First-principles data

ZnPSe2S (P-1) / MACE-MPA-0+D3(BJ) (machine-learned potential) / formation energy per atom: -0.4 eV per atom
ordered Cd0.2Hg0.6Zn0.2S (R3m), at 1 GPa / PBEsol (remark: without LO-TO splitting) / highest Γ-point phonon frequency: 324 cm-1
LaScS2 (R3m), on the lattice of LaYS2 / PBEsol / room-temperature resistivity: 35 micro-ohm cm
WAl2O6 (P-31m) / LAK / theoretical energy gap: 2.7 eV